interstitial H near the interface of Si₃N₄ with Al₀.₂₅Ga₀.₇₅N of either polarity (5.8 Å into Al₀.₂₅Ga₀.₇₅N from interface 2, N face (0001̄) of Al₀.₂₅Ga₀.₇₅N against Si₃N₄, bonded to 1 N at charge +1 and to 3 Al at charge -1) was studied in HISS (remark: one site in one model; shallow levels aren't counted; its depth differs with its charge), where its stable charge with the Fermi level at the VBM of Al0.25Ga0.75N equals 1 e and its stable charge with the Fermi level at the CBM of Al0.25Ga0.75N equals -1 e.
Within DFT (r2SCAN), an H interstitial near where Al₂O₃ meets the (0001) face of Al₀.₂₅Ga₀.₇₅N (4.6 Å into the Al0.25Ga0.75N from interface 1, the Ga face, (0001), of Al0.25Ga0.75N against Al2O3, bonded to 1 N at charge +1, bonded to 1 Al + 2 Ga at charge -1) (remark: one site in one model; shallow levels aren't counted; its depth differs with its charge) is found to have a stable charge with the Fermi level at the VBM of Al0.25Ga0.75N of 1 e and a stable charge with the Fermi level at the CBM of Al0.25Ga0.75N of -1 e.